DFT results

the gas-phase reaction BH2F → BH + HF was studied in CCSD(T)//PBE0-D3(BJ) (remark: not checked against measurements), where its heat of reaction at 298 K (ΔH, negative if exothermic) equals 469.8 kJ/mol. the aqueous cleavage of the Ge-Cl bond of Ge(OH)3-Cl by HF with H3O⁺ (with 3 extra water molecules treated explicitly, 1 mol L⁻¹ preassembled etchant, via an associative pathway) was studied in ωB97M-V/SMD//B3LYP-D4 (remark: this method missed its lab check), where its relative Gibbs energy of the pre-reactive complex (25 °C, separated reactants as zero) equals 27.7 kJ/mol, its Gibbs free energy difference ΔG at 25 °C of transition state 1 (Ge-F formation accompanied by H transfer) with respect to the sum of the isolated reactants equals 28.7 kJ/mol, its Gibbs free energy change for forming the intermediate adduct from the separated reactants at 25 °C equals 18.6 kJ/mol, its Gibbs free energy of TS2 (Ge–Cl bond cleavage) relative to the separated reactants at 25 °C equals 43.4 kJ/mol and its free energy of the product complex with respect to the isolated reactants at 25 °C equals 39.8 kJ/mol.